{"formula": "Si diffusion along the Σ11 (332)[1-10] symmetric tilt grain boundary in bcc W", "xc": "DFT-PBEsol", "remark": "the same calculation in r2SCAN missed its lab check", "migration energy of the Si–vacancy pair on W sites along [1-10] [eV]": 2.33, "migration energy of the Si–vacancy pair on W sites along [11-3] [eV]": 1.93, "Em(Si_i) along [1-10], interstitial or interstitialcy [eV]": 3.49, "Em(Si_i) along [11-3], interstitial or interstitialcy [eV]": 2.12}